DFT results

RPBE on rescaled r2SCAN geometries gives the W_Ru-O_i pair in Ru (P6_3/mmc) (96-site supercell, 1.90 Å apart, sharing no host neighbours, O beside 3 Ru) (remark: not checked against measurements; the interaction reaches far, so further shells and periodic images may matter) a binding energy (positive if they attract) of 0.204 eV. GGA-PBEsol gives N diffusion along the Σ5 (210)[001] symmetric tilt grain boundary in fcc Ir (remark: the same calculation in r2SCAN missed its lab check) an energy of the substitutional N above the most stable state of N there of 0.52 eV and an energy of the interstitial N above the most stable state of N there of 0.00 eV. RPBE//rev-vdW-DF2 gives Ta(CH3)(NH2)Cl2* decomposition to Ta(CH3)Cl2* and NH2* over the N-terminated (10-11) facet of epsilon-TaN an activation barrier from the adsorbed reactant of 0.66 eV. DD-r2SCAN predicts that a vacancy–P defect pair (V_{Si}–P_{Si}) in low quartz (SiO2) (net spin 1 μB at charge -2 and 0 μB at charge -3, in a metastable form at charge -2) (remark: one charge is never the lowest (negative U); an unsure charge correction; such values missed their lab check) has a vertical emission energy if radiative (electron capture at charge -2) of 2.32 eV, a vertical photoionization energy (electron release from charge -3) of 5.24 eV, a vertical emission energy if radiative (hole capture at charge -3) of 5.34 eV and a vertical photoionization energy (hole release from charge -2) of 8.26 eV. GGA-PBEsol predicts that the band of the O-H stretch of OH bonded to Ga and In (one mode per cell) at the reacting site before the step O-H* + WF6 → O-WF5* + HF on amorphous InGaZnO4 with 6.9 OH per nm² (1.2 nm² cell) (remark: not checked against measurements; one small patch, and a learned potential made the glass; rough, from few k-points) has an infrared intensity (per cell, summed over both in-plane directions) of 37 km/mol. r²SCAN predicts that a vacancy–S defect pair (V_{Ga}–S_{As}) in CuAu-I ordered InGaAs2 (P-4m2) (In and Ga in alternate (001) planes (the real alloy is mostly random), charge -2, Cs symmetry, atom: the defect's S, with 1 Ga and 2 In as neighbours) has a single-atom (Einstein) wavenumber (stiffest axis, with all other atoms held) of 269 cm-1, a single-atom (Einstein) wavenumber (middle axis, with all other atoms held) of 266 cm-1 and a single-atom (Einstein) wavenumber (softest axis, with all other atoms held) of 164 cm-1. PBEsol on r2SCAN geometries gives amorphous Al2O3 with one added Fe atom (Fermi level at mid-gap) (remark: not checked against measurements; a learned potential made the glass) a most stable charge state of 2 e. r²SCAN gives a B-for-Al substitution (B_{Al}) in GaAl7N8 (Cm) (an ordered alloy, on the 4b site with 4 N neighbours at a mean 1.89 Å) a displacement of the B atom from the lattice site (charge +1) of 0.54 Å. HSEsol gives Ga on Ge's site next to Ga on Ge's site in rutile GeO2 (P42/mnm) (in its lowest form at each charge) (remark: the supercell may bias an open shell's anisotropy; not checked against measurements) a slope of the formation energy with tensile biaxial strain in the (001) plane (charge 0) of -122 meV/% and a slope of the formation energy with tensile strain under uniaxial stress along [100] (charge 0) of -32 meV/%. rev-vdW-DF2 gives SiH2I2(ads) → SiH2I(ads) + I(ads) on Si-terminated CoSi2(111), acac-precovered at 3.4 nm⁻² (1.49 nm² cell, acac: acetylacetonate) (remark: the layer has a lower arrangement that the search missed; the surface itself rearranges; counts from the reactant's rearranged layer; the top may be too high, as its layer is in a higher form than the reactant's; the barrier may be too low, as DFT didn't follow the whole path; a lower path may have been missed) a Si-I distance in the transition state (breaking bond) of 2.75 Å, a magnitude of the transition state's imaginary frequency (rigid slab) of 153 cm-1, a net Bader charge on the adsorbate in the transition state of -0.21 e and a zero-point correction to the forward barrier of 0.01 eV. TASK on r2SCAN geometries predicts that α-Ga2O3 (R-3c) with W on 6.25% of the Ga sites (2.6×10²¹ cm⁻³) (periodic array of neutral dopants, at the undoped r2SCAN lattice, no spin-orbit coupling) (remark: not checked against measurements) has a calculated mean energy of the majority-spin W d level in the gap (above the valence band edge) of 3.79 eV, a calculated bottom of the majority-spin W d level in the gap (above the valence band edge) of 3.73 eV, a calculated top of the majority-spin W d level in the gap (above the valence band edge) of 3.89 eV, a filling of the majority-spin W d level in the gap of 100 % and a share on W of the majority-spin W d level in the gap of 78 %. r²SCAN predicts that a Co interstitial (Co_{i}) in rock-salt MgO (in the lowest form on its migration path) (remark: a rival form or path lies close; not checked against measurements) has a relaxation volume (charge +1, Fermi level at the valence band top) of 22.7 Å³ and a relaxation volume (charge +1, Fermi level at the conduction band bottom) of 32.5 Å³. r2SCAN+rVV10//rev-vdW-DF2 gives N(CH3)2 adsorbed on Al/Cu-terminated θ-CuAl2(101) (remark: the same calculation in rev-vdW-DF2 missed its lab check) a formation energy (against CH4(g), NH3(g) and H2(g)) of 0.84 eV. r²SCAN predicts that an O atom (bonded to 1 Ga and 3 Zn; 3.27 Å from the defect) at interstitial H (charge -1; as H on metal; nearest metals Zn at 1.6 Å, Zn at 1.7 Å, Zn at 2.9 Å, Zn at 3.1 Å and Zn at 3.2 Å) in a-In–Ga–Zn–O with cation ratio In:Ga:Zn = 1:3:6 (remark: not checked against measurements; a learned potential made the glass; usually not the lowest form at this charge; includes a lasting rearrangement of the glass; without the cell's charged background, about 0.2 eV higher per unit of positive charge; with the core hole its sign may differ) has an initial-state O 1s binding-energy shift (relative to its element's mean in the defect-free film) of 0.36 eV and an initial-state O 1s binding-energy shift (relative to the same atom without the defect) of 0.08 eV. HISS predicts that a C–Sn defect pair (C_{i}–Sn_{Si}) in diamond cubic Si (Fd-3m) (net spin 1 μB at charge +1 and 0 μB at charge 0) (remark: such values missed their lab check) has a relaxation energy (charge +1, from the geometry of charge 0) of 0.13 eV, a Huang Rhys factor (charge +1, from the geometry of charge 0) of 4.1, an effective phonon energy (charge +1, along the +1/0 configuration coordinate) of 33 meV, a relaxation energy (charge 0, from the geometry of charge +1) of 0.14 eV, a Huang Rhys factor (charge 0, from the geometry of charge +1) of 4.1 and an effective phonon energy (charge 0, along the +1/0 configuration coordinate) of 34 meV. LAK on r2SCAN geometries gives a Ga atom (bonded to 4 O; 2.79 Å from the defect) at interstitial H (charge +1; as a hydroxyl; nearest metals In at 2.6 Å, In at 2.7 Å, In at 2.7 Å, Ga at 2.8 Å and In at 3.0 Å) in a-In–Ga–Zn–O with cation ratio In:Ga:Zn = 3:2:1 (remark: such values missed their lab check; a learned potential made the glass) a quadrupole coupling C_Q of ⁷¹Ga of 22.9 MHz. r²SCAN predicts that RuSi (Pm-3m) (in shear on (112) along [-1-11], other stresses relaxed) (remark: past the first instability in r2SCAN) has a volume change (at 17.5% shear strain) of 1.8 %, a volume change (at 21% shear strain) of 2.3 %, a volume change (at 24.5% shear strain) of 2.7 % and a volume change (at 28% shear strain) of 3.1 %. HISS gives interstitially incorporated Cu close to where the SiO2 film meets the Si(001) substrate in model 2 (2.7 Å into the Si from interface 1, bonded to 1 O + 6 Si at charge +1, bonded to 1 O + 1 Si at charge -1) (remark: one site in one model; includes a wider rearrangement of the stack; its depth differs with its charge) an effective correlation energy U (charge 0) of -0.58 eV. rev-vdW-DF2//r2SCAN+rVV10 predicts that the reaction N-H* + ZrCl4 → N-ZrCl3* + HCl (first ligand exchange) on TiN(111) surface with every next-layer N site occupied by NH (0.93 nm² cell) (remark: r2SCAN+rVV10 missed its lab check on barriers) has an activation barrier (from the adsorbed state) of 0.46 eV, a transition-state energy (relative to the separated reactants) of -0.96 eV, a reverse barrier (from the adsorbed products) of 0.45 eV and an overall barrier (largest rise from any state to a later one, desorption included) of 0.46 eV. r2SCAN+rVV10 predicts that Y/Ta(110) (single adatom) (remark: this method missed its lab check on metal adatoms) has an adsorption energy from the free atom (negative if bound) of -5.081 eV. HSE predicts that a Si vacancy near the interface of Si3N4 on Si(111) (1.7 Å into the Si from interface 1, at a site bonded to 4 Si) (remark: one site in one model; one charge is only metastable; the defect moves or rebonds away from this site; this method missed its lab check) has a transition level above valence band of Si (0/-2) of 1.72 eV, a transition level below conduction band of Si (0/-2) of -0.60 eV, a transition level above valence band of amorphous Si3N4 (0/-2) of 3.20 eV and a transition level below conduction band of amorphous Si3N4 (0/-2) of 1.24 eV. GGA-PBEsol predicts that a N–N defect pair (N_{Se}–N_{Se}) in 2H-WSe2 (P6_3/mmc) (2H polytype, at the measured lattice, charge 0, Cs symmetry, local vibrational mode: the highest of 8, shared by the defect's N and N) has a harmonic wavenumber of 603 cm-1. GGA-PBEsol predicts that Al substituted for Mo at the coincidence interface of tetragonal MoSi2(110) and the Si-terminated 3C-SiC(111) surface (one solute atom per 0.71 nm², matched at 4:9 surface cells, rotated by 0.1°, SiC strained by -2% and -2.3%) (remark: not checked against measurements; an idealized interface, with no sites tried inside the SiC) has a segregation energy from a substitutional site in bulk MoSi2 (negative if bound) (most stable site) of -2.12 eV. B3LYP-D4/C-PCM gives the first transition state in the aqueous cleavage of the Si-Cl bond of Si(SiH3)3-Cl (a cluster model of silicon after a halogen's etch) by HF (2 further explicit waters, etchant at 1 mol/L, associative path; at this point: Si-F forms and H transfer) a Si-Cl distance (bond to the leaving group) of 2.263 Å, a magnitude of the imaginary frequency of 213 cm-1, a Si-F distance (forming bond) of 2.255 Å and an angle between the forming bond and the bond to the leaving group of 179 degrees.